Calculated properties

surface of amorphous HfO2, initially bare, where 2.5 O per nm² are each replaced by 2 F, recoil ejection of HfF from the surface, HfF pushed outward along the surface normal as a whole, 2 Hf-O and 2 Hf-F bonds to the substrate, Hf 1.83 Å under the highest atom, 1.19 nm² surface cell, 0 K | r²SCAN+rVV10 on r²SCAN geometries (remark: not checked against measurements; a learned potential made the glass) | neutral HfF removal energy at frozen geometry: 19.78 eV